## TiGa2CoO6 (space group #146)
r2SCAN+U results
rms displacement along one axis at 0 K (Co): 0.040 Å
rms displacement along one axis at 0 K (Ga): 0.037 Å
rms displacement along one axis at 0 K (Ti): 0.038 Å
rms displacement along one axis at 0 K (O): 0.052 Å